DFT results

Compound, Space group, System, Functional, Remark, Result
P at the Σ13 (431)[-111] symmetric tilt grain boundary in bcc Mo, -, "substituting for Mo, 0.99 solute atoms per nm²", r2SCAN + Landauer transport, this method missed its lab check on pure metals' clean boundaries; may not be converged, solute contribution to the specific grain boundary resistance 0.081 fΩ m²; areal resistance 0.892 fΩ m²; average reflection probability R 51.4 %; Landauer G/A 0.5765 ×10¹⁵ S/m²
wurtzite GaN, P6_3mc, "interstitial H atom next to Sc incorporated on the Ga sublattice, net spin moment: 1 μB for charge 0, 0 μB for charge -1", r2SCAN, one charge is never the lowest (negative U); the pair isn't bound at some charges; such energies were too low in their lab check, "vertical PL energy, conduction band electron captured by the defect at q = 0 0.34 eV; vertical electron photoionization energy of the defect in charge state -1 1.92 eV; classical (Franck-Condon) emission energy for radiative hole capture at charge -1 0.45 eV; vertical valence-band-to-defect transition energy, initial charge 0 2.02 eV"
orthorhombic GeAsSe, Pnna, interstitial Na atom, DD-RSH-CAM, this charge state isn't settled, minimum Na–Se interatomic distance in charge state -1 2.74 angstrom
free pair of neutral rubidium and strontium atoms, -, "lowest electronic state found, head-on collision, vs. center-of-mass energy", scalar-relativistic PBE0, not checked against measurements, internuclear separation at closest approach for E = 1 eV 3.053 angstrom; internuclear separation at closest approach for E = 3 eV 2.437 angstrom; internuclear separation at closest approach for E = 10 eV 1.938 angstrom; internuclear separation at closest approach for E = 30 eV 1.565 angstrom; internuclear separation at closest approach for E = 100 eV 1.200 angstrom; internuclear separation at closest approach for E = 300 eV 0.898 angstrom
bromine adatom on a clean cobalt (0001) surface, -, surface concentration 1.19E14 cm-2, RPBE, -, shortest bond length between an Br atom of the adsorbate and an Co atom of the surface 2.52 angstrom
bimolecular gas-phase addition step BH3 + MoO2Br2 → MoH(O)(BH2O)Br2, -, -, transition-state theory with Eckart tunneling on r2SCAN-D4//ωB97X-D3(BJ), "not checked against measurements; in ωB97M-V at 300 °C it's limited by collisions, so only an upper bound; overstated, as the saddle lies below the reactants; may be far slower at low pressure", log10 of the high-pressure-limit rate constant (cm³ molecule⁻¹ s⁻¹) at 100 °C -9.2; log10 of the high-pressure-limit rate constant (cm³ molecule⁻¹ s⁻¹) at 200 °C -9.2; log10 of the high-pressure-limit rate constant (cm³ molecule⁻¹ s⁻¹) at 300 °C -9.2; log10 of the high-pressure-limit rate constant (cm³ molecule⁻¹ s⁻¹) at 400 °C -9.3
Ru(chd)(CO)3 adsorbed on Ru(0001) precovered with 3.8 NH per nm², -, "1.59 nm² cell, chd: 1,3-cyclohexadiene", RPBE//rev-vdW-DF2, the same calculation in rev-vdW-DF2 missed its lab check on clean surfaces, energy of adsorption (negative = exothermic) -0.54 eV; coverage-induced change in adsorption energy from the clean surface (positive if weaker) 0.65 eV
the reaction Al(acac)(CH3)* → Al(CH3)* + acac* on Al-terminated θ-CuAl2(001), -, acac: acetylacetonate, harmonic transition-state theory on rev-vdW-DF2, this method missed its lab check on barriers; the surface itself rearranges, "log10(k_f/s⁻¹) at 200 °C 0.6; log10(k_f/s⁻¹) at 300 °C 2.8; log10(k_f/s⁻¹) at 400 °C 4.4; log10(k_rev/s⁻¹) at 300 °C, per site at unit coverages 6.5"
"ZrO2:(Lu,Ta) in the polar Pca2₁ phase, on 3.12% and 3.12% of cation sites respectively", -, "stress-free, Zr30LuTaO64 SQS supercell, one configuration", LDA, not checked against measurements, average high-frequency dielectric constant ε_∞ 5.50
"hydroxylated α-cristobalite SiO2(101) (single silanols, 4.9 OH/nm²)", -, "reaction O-GaMe2* + H → O-GaMe(CH2)* + H2 (hydrogen abstraction by a radical; following O-H* + GaMe3 → O-GaMe2* + CH4; the grafted Ga is bonded to one O and one OH of the surface), lateral cell size 1.63 nm²", transition-state theory on rev-vdW-DF2//r2SCAN+rVV10, not checked against measurements, log10 of the gas-surface reaction rate per available site (s⁻¹) at a reactant partial pressure of 1 Torr and 100 °C 4.4; log10 of the gas-surface reaction rate per available site (s⁻¹) at a reactant partial pressure of 1 Torr and 200 °C 4.5; log10 of the gas-surface reaction rate per available site (s⁻¹) at a reactant partial pressure of 1 Torr and 300 °C 4.7; log10 of the gas-surface reaction rate per available site (s⁻¹) at a reactant partial pressure of 1 Torr and 400 °C 4.8
clean (110) surface of RuAl, -, "surface Ru atom (bonded to H, 6 Al and 4 Ru; 0.1 Å above the adsorbate-free surface's top heavy atom) beside reacted AlHMe2 (split into C2H6Al (on Ru) and H (on Ru)), areal coverage of 1.00 per square nanometer", r2SCAN ΔSCF on r2SCAN+rVV10 geometries, "its lab check passed, but had no case like this; its calibration, in a metal, may not carry over; other products may be lower", BE(Ru 3d5/2) relative to the Fermi edge with single-line experimental calibration 278.60 eV
dissociation of adsorbed CH3CCH into adsorbed CH2CCH and H on the Al/Sc-terminated Al3Sc(111) surface, -, -, RPBE//rev-vdW-DF2, -, E_a from the adsorbed reactant 1.21 eV; apparent activation energy relative to the gas-phase reactant -0.22 eV